rev-vdW-DF2 predicts that AlH(CH3)2 adsorbed on Al/Ir-terminated IrAl(110) precovered with 2.9 CH2CHCH2 per nm² (1.02 nm² cell) has a shortest interfacial Al–Ir bond, adsorbate Al to surface Ir of 2.52 Å, a shortest Al_ads–Al_surf distance of 3.04 Å, a shortest interfacial H–Ir bond, adsorbate H to surface Ir of 1.65 Å, a largest Al-C bond length inside the adsorbate of 2.00 Å and an Al–H bond length in the adsorbate of 2.03 Å.